DFT results

Formula & Space group & Theory & Bulk modulus [GPa] & expt. \\
\hline
Sc2CuAl3 & R-3m & r²SCAN & 101 & - \\
Sr2PdSn6 & Cmce & r²SCAN & 51 & - \\
BaZnO2 & No. 152 & r²SCAN & 93 & - \\
Sc5O2 & No. 12 & GGA-PBEsol & 95 & - \\
CaCu6Ge2 & No. 63 & r²SCAN & 97 & - \\
beta-Sn & No. 141 & r²SCAN & 54 & bulk modulus 58.2 GPa (β, 293 K) \\
Sc9Al3O2 & No. 164 & r²SCAN & 91 & - \\
Nb5Te4 & No. 87 & r²SCAN & 81 & - \\